First-principles data

## VFe₄Pt (F4̄3m, cubic)
r²SCAN results
Fe–Fe nearest-neighbor distance: 2.37 Å
shortest Fe–Pt distance: 2.80 Å
shortest V–Fe distance: 2.80 Å

## Tl2FeCl3F (Immm)
r²SCAN+U+rVV10 results
shortest Fe–F distance: 1.99 Å
shortest Fe–Cl distance: 2.52 Å
shortest Tl–Cl distance: 3.17 Å

## SrCaPtAl (R3m, rhombohedral)
r²SCAN+rVV10 results
shortest Pt–Al distance: 2.48 Å
shortest Ca–Al distance: 3.14 Å
shortest Sr–Pt distance: 3.30 Å

## ScNiSn₂ (Cmcm, orthorhombic)
r²SCAN results
shortest Ni–Sn distance: 2.61 Å
shortest Sc–Ni distance: 2.81 Å